{"formula": "VMoSe3Te", "sg": "P3m1", "case": "on the lattice of WMoSe3Te", "xc": "LDA", "density of states N(E) averaged over approximately EF ± 0.4 eV [states/eV per atom]": 0.375, "spin polarisation near the Fermi level [%]": -20.38, "highest spin moment of any atom [μ_B]": 0.816}